Simulation summary

PBEsol predicts that the (100) surface of Ta2Pd in P4/nmm (8.2 Å film) has a computed band gap of 0.00 eV.